Simulation summary

SevenNet-0 (machine-learned potential) predicts that an iodine-on-chlorine substitution (next to 1 Ag) in tetragonal Cs2AgAuCl6 (I4/mmm) (1 in 24) has an energy of substitution of 0.58 eV.
PBEsol gives a selenium-on-sulfur substitution (3-fold site) in rhombohedral LaCr6S8 (R-3) (1 in 16) an energy of substitution of 0.91 eV.
HSE06 predicts that Fe substituting for Rh in V6RhPt (Pm-3) (1 in 4) has an energy of substitution of 2.09 eV.
r²SCAN+rVV10 gives a ruthenium-on-cobalt substitution in cubic Ti2Co6B (Fm-3m) (1 in 24) (remark: doubtful: it includes the strain energy of another functional's geometry) an energy of substitution of -0.12 eV.
PBEsol predicts that Sn substituting for In (next to 4 Ag and 6 Au) in Au3Ag2In3 (C2/m) (1 in 9) has an energy of substitution of 0.12 eV.
r2SCAN predicts that Al substituting for Sn (site 2 of 3) in Sn3Ge4Se2Te5 (Cm) (1 in 9) (remark: doubtful: it includes the strain energy of another functional's geometry) has an energy of substitution of 0.21 eV.
r2SCAN gives a tungsten-on-manganese substitution in a sheet of MgMn2O8 (1 in 6) an energy of substitution of -2.17 eV.
PBEsol predicts that a tantalum-on-vanadium substitution in cubic FrVN2 (Fd-3m) (1 in 8) has an energy of substitution of -0.43 eV.